Simulation summary

[PET-OMAD-S (machine-learned potential)] AuPtRhTi in Pmmm, #47 (remark: without LO-TO splitting): highest zone-center phonon frequency = 205 cm-1
[SCAN] AuAg2TeSe3Br in Cm, #8 (remark: doubtful: it includes the strain energy of another functional's geometry): energy of mixing from Ag3TeSe3Br and Au3TeSe3Br in the R3m structure = -7.694 meV/atom
[optB88-vdW] ordered Hf0.5Ti0.5Sn in P4/mmm, #123, at the lattice parameters of HfTiAl2: theoretical band gap = 0.00 eV
[DFT-PBEsol] Rh4CaP3 in P4/mmm, #123: bulk modulus = 178 GPa